First-principles data

HfS3SeSn, two-dimensional crystal by r²SCAN (remark: doubtful) → ionization energy 6.46 eV
titanium niobium silicide Ti3NbSi8 (#8), Hf-on-Ti substitution (HfTi) (site 1 of 2), 1 in 6 by AM05 → density of states within about 0.4 eV of the Fermi level 0.356 states/eV per atom
MoWN2 (P-6m2), Sn substituting for Mo (site 1 of 2), 16.7% Sn by GGA-PBEsol → density of states within about 0.4 eV of the Fermi level 0.465 states/eV per atom
manganese aluminum antimonide Mn2AlSb, film with its surfaces parallel to the (100) planes, about 10 Å thick (on the ordered crystal's own axes), with Bi for the outermost Sb by r²SCAN → net moment 1.61 μB/atom
zirconium oxide Zr3O (#182), S-on-O substitution (SO), 1 in 6 by WC → density of states within about 0.4 eV of the Fermi level 0.692 states/eV per atom
C5GeSi4 (#156), neutral C vacancy (VC) (site 1 of 5), 40-atom cell, from the pure elements by PET-OMAD-S (machine-learned potential) → defect formation energy 3.36 eV
ScVAlAs (Pmn21), (100) surface, 5.6 Å film by GGA-PBEsol → mean distance to the nearest neighbour 2.558 Å, distance between the film's outermost nuclei 4.292 Å, shortest distance between two atoms 2.430 Å
intermetallic PdNi (#166) by DFT-LDA → density of states within about 0.2 eV of the Fermi level 1.601 states/eV per atom, mean Fermi velocity 2.928 10⁵ m/s, spin polarisation near the Fermi level -74.17 %, largest spin moment on one atom 0.760 μB
intermetallic W2Mo5 (#12) by GGA-PBE → lattice constant a 9.477 Å, lattice constant b 4.485 Å, lattice constant c 5.261 Å
vanadium selenide VSe2 (#164), two-dimensional crystal, 4 layers by r²SCAN → calculated band gap 0.00 eV
scandium indium nitride Sc2InN3 (#11), neutral In vacancy (VIn), 24-atom cell, from the pure elements by SevenNet-l3i5 (machine-learned potential) → defect formation energy 3.26 eV
Pb4Se3Te (#221) by HSE → calculated band gap 0.82 eV
Mo3S6Te2W (#6) by SevenNet-l3i5+D3(BJ) (machine-learned potential) → bulk modulus 63 GPa
HPbOCl (C2/m), sheet, 1 layer by PBE0@PBE → calculated band gap 5.11 eV
TaMoCo2 (Pmmm), (110) surface, 6.5 Å film by r²SCAN (remark: doubtful: it includes the strain energy of another functional's geometry) → surface energy 2.73 J/m2
Si7C (P-43m), neutral C-on-Si antisite (next to 4 Si), 32-atom cell by GGA-PBE → mean outward shift of the defect site's first shell of neighbours -0.323 Å, largest shift of a host atom 0.327 Å
intermetallic Mg3Au (#194), (0001) slab, 8.5 Å film by revPBE+D3(BJ) → work function 3.15 eV
beta-BMn, (001) slab, 6.2 Å film by GGA-PBE → mean distance to the nearest neighbour 1.923 Å, distance between the film's outermost nuclei 4.984 Å, shortest distance between two atoms 1.703 Å
BiSbTe3 (#160), In-on-Bi substitution (InBi), 1 in 7 by rVV10 → lattice constant a 4.424 Å, lattice constant c 31.09 Å, mean distance from the doped site to its 6 nearest neighbours 3.115 Å, change in volume per atom -0.879 %
C3Ge4Sn3 (#8) by MACE-MPA-0 (machine-learned potential) → transverse speed of sound in a polycrystal 2.307 km/s, elastic Debye temperature 291.6 K
cobalt boride CoB (#62) by DFT-LDA (remark: doubtful) → density of states within about 0.2 eV of the Fermi level 0.178 states/eV per atom
intermetallic Fe2PtPd (#47) by GGA-PBE → density of states within about 0.2 eV of the Fermi level 0.682 states/eV per atom, mean Fermi velocity 4.268 10⁵ m/s, spin polarisation near the Fermi level -50.42 %, largest spin moment on one atom 2.993 μB
As2Ga5In2P5 (#8), Ge-on-As substitution (GeAs) (site 2 of 2), 1 in 6 by PBE+D3(BJ) (remark: doubtful: it includes the strain energy of another functional's geometry) → substitution energy 1.17 eV
SiSn (#8) by GGA-PBEsol → mean distance from Si to its 4 nearest neighbours 2.527 Å